Crystal	Space group	Functional	Mean density of states in a window of roughly ±0.2 eV centred on E_F [states/eV per atom]	Fermi velocity averaged over the Fermi surface [10⁵ m/s]
HfZnAl2	P4/mmm	revTPSS	0.252	8.294